{"formula": "Eu2STe", "sg": "P4/mmm", "xc": "DFT (PBEsol)", "magnetic moment per atom [μB/atom]": 3.5}
{"formula": "Cu2MnInF7", "sg": "Imma", "xc": "PBE+U", "magnetic moment per atom [μB/atom]": 0.0}